Crystal; Symmetry; Theory; Mean atomic volume [Å^3/atom]
Sc4AsSe4; I4/m, #87; r2SCAN; 22.5